Formula & Symmetry & Case & Method & Remark & Result \\
\hline
reaction of aqueous HF with Si(GeH3)(SiH3)(OH)-H (a cluster model of SiGe) that breaks the Si-H bond & - & 3 additional explicit H₂O, etchant at 1 mol L⁻¹, associative reaction path & B3LYP-D4/C-PCM & this method missed its lab check & G(top) − G(bottom) at 25 °C for the two points that set the ωB97M-V barrier 78.8 kJ mol⁻¹ \\
Rh & Fm-3m, #225 & freestanding 0.94 nm (110) film, [1-10] transport, 7 ML slab, 300 K & PBEsol + non-self-consistent spin-orbit coupling on rescaled r²SCAN geometries & not checked against measurements; functionals differ widely on its moments & conductance per unit width in the ballistic limit (Fermi energy shifted by -0.2 eV) 19.9 G₀/nm; conductance per unit width in the ballistic limit (Fermi energy shifted by -0.1 eV) 20.9 G₀/nm; conductance per unit width in the ballistic limit (Fermi energy shifted by +0.1 eV) 20.3 G₀/nm; conductance per unit width in the ballistic limit (Fermi energy shifted by +0.2 eV) 19.8 G₀/nm \\
underdense amorphous InGaZnO4 of density 5.53 g/cm³ & - & O atom (bonded to 2 In and 1 Zn; 3.54 Å from the defect) at interstitial H (charge -1; as a hydroxyl; nearest metals Ga at 2.6 Å, Ga at 2.7 Å, Zn at 2.8 Å, In at 2.9 Å and In at 3.0 Å) & LAK on r²SCAN geometries & such values missed their lab check; a learned potential made the glass; metals trap two of the electrons, and in HSE06 such forms are almost never as stable as charge +1; includes a lasting rearrangement of the glass & oxygen-17 quadrupolar coupling C_Q 3.48 MHz \\
the aqueous oxidation of the Ge-H bond of Ge(GeH3)2F-H (a cluster model of germanium) by HO2⁻ & - & 3 further explicit waters, etchant at 1 mol/L, multistep oxidation & PBE0-D3(BJ)/SMD//B3LYP-D4 & this method missed its lab check; no saddle was found, so a constrained structure stands in for it & first transition-state free energy referenced to the reactants at infinite separation (germanium–oxygen bond formation, 25 °C) 19.3 kJ mol⁻¹ \\
4H-SiC(0001), with one H on each top Si atom & - & band of the antisymmetric C-H stretch of CH3 bonded to Si (6 modes per cell) at the reacting site after the step Si-H* + SiMe3(NMe2) → Si-SiMe3* + HNMe2, 1.0 nm² cell & r²SCAN+rVV10 & the product may have lower forms & mean bond distance of the stretching bonds 1.092 Å; bond-parallel Cartesian force constant k_∥ between the two bonded atoms 30.6 eV/Å² \\
electron-impact dissociative attachment of Si(GeH3)Cl3 gas forming Si(GeH3)Cl2 and Cl⁻ & - & - & CCSD(T)//ωB97X-D3(BJ) & not checked against measurements & thermochemical threshold at 0 K 1.08 eV \\
substitutional Mg on the Cu sublattice at the Σ5 (310)/[001] STGB in θ-CuAl2 & - & 1 solute atom per 0.91 nm² & GGA-PBEsol & not checked against measurements & energy change on moving the solute from a substitutional site in bulk CuAl2 to the most stable segregation site -0.16 eV \\
hydroxylated (010) β-Ga2O3 (OH coverage: 5.8 nm⁻² terminal, 5.8 nm⁻² bridging) & - & band of the bend of OH bonded to Ga (mixed with the bend of OH bonded to two Ga; the 4th highest in wavenumber of 4 such; 2 modes per cell), in-plane cell area of 1.4 nm² & GGA-PBEsol & not checked against measurements & I_IR per cell (E ⊥ surface) 0.7 km/mol \\
gas-phase reaction Hf(nBu)Cl3 → HfHCl3 + C4H8 & - & C4H8: 1-butene & transition-state theory on CCSD(T)//PBE0-D3(BJ) & not checked against measurements; the saddle lies below the separated products & log10 of the high-pressure-limit rate constant in s⁻¹ at 200 °C -0.5; log10 of the high-pressure-limit rate constant in s⁻¹ at 300 °C 1.8; log10 of the high-pressure-limit rate constant in s⁻¹ at 400 °C 3.5 \\
amorphous 2:1:1 indium-gallium-zinc oxide & - & O atom (bonded to 3 In and 1 Ga; 2.41 Å from the defect) at interstitial H (charge -1; as a hydroxyl; nearest metals Zn at 2.5 Å, Zn at 2.6 Å, Ga at 2.7 Å, In at 2.8 Å and Ga at 3.0 Å) & r²SCAN & such values missed their lab check; a learned potential made the glass; the structure isn't a minimum in HSE06; metals trap two of the electrons, and in HSE06 such forms are almost never as stable as charge +1; includes a lasting rearrangement of the glass & oxygen-17 quadrupolar coupling C_Q -4.50 MHz; η (EFG) 0.55 \\
c-Si & - & substitutional Cr atom (Cr_Si), -1 charge state, S = 3/2, near-C3v symmetry & DD-PBE0 on HSE06 geometries & - & net unpaired spin on all chromium atoms combined 3.25 electrons; net unpaired spin on all silicon atoms combined -0.25 electrons \\
N-doped Σ7 (0001) twist grain boundary of hcp Ru & - & solute coverage 0.75 atoms/nm² & r²SCAN & this method missed its lab check & solute segregation energy from its most stable site in bulk Ru to the most favourable segregation site (negative for exothermic segregation) -1.51 eV \\
CHNCH adsorbed on Si-terminated t-MoSi2(112) & - & - & rev-vdW-DF2 & this method missed its lab check; the surface itself rearranges & formation energy relative to CH4(g), NH3(g) and H2(g) 3.29 eV \\
clean Pd(111) surface after uptake of 5.1 H atoms/nm² & - & surface area of 0.79 nm² per cell & r²SCAN+rVV10 & from a provisional projection; its electronic state is in doubt; r2SCAN+rVV10's magnetism here may be an artefact & average H-Pd ICOHP for added H at an fcc hollow site bonded to 3 Pd -1.71 eV; ICOBI_avg(H–Pd) for fcc-hollow H adatoms each bound to 3 Pd 0.25 \\
amorphous Si3N4 film surface with NH2 and NH site densities of 4.3 and 4.3 nm⁻², respectively & - & reaction N-H* + RuCp2 → N-Ru(C5H5)* + CpH (RuCp2 = bis(cyclopentadienyl)ruthenium) at a full inhibitor layer of acetylacetone (enol) (bound by Hacac + NH2* → C5H7O2* + NH3; 3.4 per nm²), less one molecule per cell,, 1.16 nm² supercell, gas pressure 10 Pa & transition-state theory on rev-vdW-DF2//r²SCAN+rVV10 & not checked against measurements; its edge-sharing tetrahedra may be unusually reactive; one patch of a glass that a learned potential made; the slab has a lower form; with estimated vibrations & Arrhenius activation energy at 250 °C, relative to the adsorbed state 3.47 eV; log10 k_fwd (k_fwd in s⁻¹, adsorbed reactant) at 250 °C -21.7; log10(k_rev/s⁻¹) at 250 °C 9.3; log10 of the fraction of impinging molecules that react at 250 °C -32.8 \\
the aqueous cleavage of the Si-N bond of SiH-NH at a corner of the cage Si4(NH)6, whose other corners bear H (a cluster model of silicon nitride) by H3PO4 & - & 3 further explicit waters, etchant at 1 mol/L, direct path with no adduct & LC-ωPBE-D3(BJ)/SMD//B3LYP-D4 & this method missed its lab check & reactant-complex free energy at 25 °C, referenced to the free reactants -15.1 kJ mol⁻¹; ΔG(25 °C) for separated reactants → TS (Si–N cleavage with Si–O formation and 3 H transfers) -0.7 kJ mol⁻¹; Gibbs free energy of the product complex relative to the separated reactants at 25 °C -124.2 kJ mol⁻¹ \\